DFT results

Sc₄Ni₂RuGa (R3̄m); DFT-r2SCAN; main component Vzz of the EFG tensor at Ni -0.77 ×10²¹ V/m²; ηQ(Ni) 0.00; magnitude of CQ(Ni) 3.01 MHz; highest nuclear quadrupole resonance frequency of nickel 1.50 MHz; main component Vzz of the EFG tensor at Ru 1.38 ×10²¹ V/m²; ηQ(Ru) 0.00
ScFePt₂ (P4/mmm); DFT-r2SCAN; main component Vzz of the EFG tensor at Sc -1.00 ×10²¹ V/m²; ηQ(Sc) 0.00; magnitude of CQ(Sc) 5.34 MHz; highest nuclear quadrupole resonance frequency of scandium 1.14 MHz; main component Vzz of the EFG tensor at Fe 12.1 ×10²¹ V/m²; ηQ(Fe) 0.00
C19H12ClN3O (P-1); r2SCAN+rVV10; main component Vzz of the EFG tensor at O -17.4 ×10²¹ V/m²; ηQ(O) 0.28; magnitude of CQ(O) 10.8 MHz; highest nuclear quadrupole resonance frequency of oxygen 3.19 MHz; main component Vzz of the EFG tensor at Cl 33.8 ×10²¹ V/m²; ηQ(Cl) 0.13
Cu₂ScAlO₄ (P3̄m1); DFT-r2SCAN; number of 3d electrons per copper atom in filled states 9.6; barycentre of the filled part of the Cu 3d band referenced to the valence band edge Ev -1.45 eV; number of 3d electrons per scandium atom in filled states 1.3; barycentre of the filled part of the Sc 3d band referenced to the valence band edge Ev -4.66 eV; number of 3p electrons per aluminum atom in filled states 0.7; barycentre of the filled part of the Al 3p band referenced to the valence band edge Ev -5.58 eV
C-type InP₃O₉; DFT-r2SCAN; average partial charge on indium by Bader partitioning 2.19 e; average partial charge on phosphorus by Bader partitioning 3.90 e; average partial charge on oxygen by Bader partitioning -1.54 e
Cs₂Cu₂CrTe₄ (C2/m); r2SCAN+rVV10; main component Vzz of the EFG tensor at Cs -8.64 ×10²¹ V/m²; ηQ(Cs) 0.21; magnitude of CQ(Cs) 0.717 MHz; highest nuclear quadrupole resonance frequency of cesium 0.153 MHz; main component Vzz of the EFG tensor at Cu 2.65 ×10²¹ V/m²; ηQ(Cu) 0.90
Ca₃Si₂N₂ (P2₁/m); DFT-r2SCAN; number of 3p electrons per silicon atom in filled states 2.8; centre of gravity of the occupied Si 3p states with respect to the Fermi energy -2.99 eV; number of 2p electrons per nitrogen atom in filled states 4.7; centre of gravity of the occupied N 2p states with respect to the Fermi energy -3.37 eV
AgCuAl₂S₄ (I4̄2m); DFT-r2SCAN; barycentre of the filled part of the S 3p band referenced to the valence band edge Ev -3.98 eV
Cr₃BO₆ (Pnma); r2SCAN+U; B/G ratio 1.78; vl 8.99 km/s; transverse speed of sound 5.10 km/s; mean sound speed 5.67 km/s; Debye temperature θD 805 K; minimal lattice thermal conductivity (k_min) 2.4 W/m·K
Li₂SnTeO₆ (Pnn2); r2SCAN shifted to the HSE06 gap; threshold energy for direct absorption of 1 per micrometer 4.85 eV; theoretical absorption onset relative to the band gap 0.64 eV; threshold energy for direct absorption of 10 per micrometer 5.48 eV; 589 nm absorption coefficient due to k-conserving transitions 0.00 per μm; ideal solar cell efficiency η (thickness L = 0.5 μm, direct absorption) 0.0 %
CrNi₂Pt (P4/mmm); DFT-r2SCAN; shortest Cr–Ni bond length 2.59 angstrom; shortest Ni–Pt bond length 2.59 angstrom
Mg₂RuH₄ (Cmcm); DFT-r2SCAN; average partial charge on magnesium by Bader partitioning 1.64 e; average partial charge on ruthenium by Bader partitioning -1.06 e; average partial charge on hydrogen by Bader partitioning -0.56 e
BaPt₃Ag₂ (P6/mmm); DFT-r2SCAN; number of 5p electrons per barium atom in filled states 6.0; centre of gravity of the occupied Ba 5p states with respect to the Fermi energy -13.23 eV; number of 5d electrons per platinum atom in filled states 9.2; centre of gravity of the occupied Pt 5d states with respect to the Fermi energy -2.52 eV; number of 4d electrons per silver atom in filled states 9.8; centre of gravity of the occupied Ag 4d states with respect to the Fermi energy -4.74 eV
Ca₂IrPd₃As₄ (P4̄m2); DFT-r2SCAN; Ca 3d contribution to N(EF) in states per eV per Ca atom 0.30; Ir 5d contribution to N(EF) in states per eV per Ir atom 0.90; Pd 4d contribution to N(EF) in states per eV per Pd atom 0.29; As 4s contribution to N(EF) in states per eV per As atom 0.048; As 4p contribution to N(EF) in states per eV per As atom 0.42
YAg₂ (Imma); DFT-r2SCAN; interband contribution to ε2 at 3 eV 5.9; interband contribution to ε2 at 5 eV 5.9
hematophanite-type Pb₄Fe₃O₈Br; r2SCAN+U; splitting between the top valence band and the next same-spin band 0.00 eV
NiIr4 (I4/m); DFT-r2SCAN; mean Ni Bader volume 9.5 Å³; mean Ir Bader volume 14.6 Å³
PtSe2F (P-1); r2SCAN+rVV10 shifted to the HSE06 gap; theoretical absorption onset relative to the band gap 0.65 eV; threshold energy for direct absorption of 10 per micrometer 1.92 eV; 589 nm absorption coefficient due to k-conserving transitions 22 per μm; ideal solar cell efficiency η (thickness L = 0.5 μm, direct absorption) 12.8 %
Sr₂YScS₄ (P2/m); DFT-r2SCAN; dip position in the reflection spectrum 490 nm; reflectance at the local minimum of the reflection spectrum 4 %
Ti₄NbCo₃ (Pmmm); r2SCAN with spin–orbit coupling; MAE/V 0.051 MJ/m³; magneto-crystalline anisotropy energy E_MCA 0.012 meV per magnetic atom; spin magnetization μ₀M 0.15 T
SnGe₃ (P4̄m2); DFT-r2SCAN; G 42.9 GPa; E 104 GPa; Poisson's ratio 0.21; density 5.42 g cm⁻³; bulk modulus −V(∂P/∂V) 60.9 GPa; Ranganathan–Ostoja-Starzewski anisotropy index 0.31
Cs₂FeSe₂ (Ibam); r2SCAN with spin–orbit coupling; MAE/V 0.14 MJ/m³; magneto-crystalline anisotropy energy E_MCA 0.15 meV per magnetic atom; μ₀H_a 1.3 T; dimensionless magnetic hardness (κ) 1.56; theoretical maximum energy product 15 kJ/m³; spin magnetization μ₀M 0.27 T
La₂TiIr₄Ga₃ (P4̄m2), 193Ir Mössbauer parameters; DFT-r2SCAN; site-averaged isomer shift δIS (rel. to Ir metal) 0.87 mm/s
Hf₂Ir₅Pt (Pbam); DFT-r2SCAN; CIELAB lightness L* 75; a* 1; CIELAB b* 0.00; colour coordinate C* (CIELAB) 1